Simulation summary

We ran BEEF-vdW on hexagonal Zr3Cu2NiGa3 (P-62m) and found that its ΔEf is -0.49 eV per atom. When orthorhombic KGaO2 (Pna2_1) is calculated with HISS, the bulk elastic modulus is 72 GPa. We ran DFT-HSE06 on Zn2ZrO4 (Imma) and found that its min. optical phonon freq. at Γ (imag. as negative) is 47.51 cm⁻¹. When Pd6In3Hf2Ga (Cmmm) is calculated with DFT-PBEsol, the bulk elastic modulus is 144 GPa.